When a neutral vacancy on the N sublattice (V_N) in ordered Ga0.125Al0.875N (Cm, No. 8) (Wyck. 4b, frac. coords. 0.15 0.25 0.17, N-rich environment) is calculated with r2SCAN, the defect formation energy is 5.77 eV. When PdTe5 (P2/m, No. 10) is calculated with r²SCAN+rVV10, the calculated band gap is 0.00 eV. We ran r²SCAN with HSE06 band edges on a vacancy on the F sublattice (V_F) in Ba2Mg3F10 (C2/m, No. 12) (lattice site 4i, frac. coords [0.26, 0, 0.72]) and found that its zero phonon line (hole capture at charge 0) is 7.29 eV, its relaxation energy (hole capture at charge 0) is 1.73 eV, its mean phonon energy (hole capture at charge 0) is 40 meV, its lower bound on the Huang Rhys factor (hole capture at charge 0) is 43.5, its classical barrier to nonradiative capture (hole capture at charge 0) is 4.46 eV and its emission peak if radiative (hole capture at charge 0) is 5.56 eV. We ran HSE06 on the (20-1) facet of ordered CdSnSb0.5P1.5 (C2, No. 5) (top layer a half layer of P, then Sn, from the bulk band edges) and found that its ionization energy is 4.98 eV. When CaCu2O4 (I41/a, No. 88) is calculated with r2SCAN, the volume is 10.9 Å³/atom. We ran r²SCAN+rVV10 with HSE06 band edges on the H interstitial (H_i) in ordered Ga0.75Al0.25Sb (P-43m, No. 215) (under the most favorable growth conditions for the defect) and found that its formation energy with Fermi level at valence band top (charge +1) is 1.62 eV, its formation energy with Fermi level at valence band top (charge 0) is 2.40 eV and its formation energy with Fermi level at valence band top (charge -1) is 2.43 eV. We ran r²SCAN with HSE06 band edges on a vacancy on the Mg sublattice (V_Mg) in MgNH (P6/m, No. 175) (Wyckoff position 6j (0.07, 0.43, 0), chemical potentials set by the decomposition products) and found that its formation energy with Fermi level in mid gap is 3.64 eV. We ran r2SCAN on the (010) surface of MnSnSb2O8 (Cmmm) (ending in 2 O over MnSnSb2O4) and found that its surface energy is 0.69 J/m2.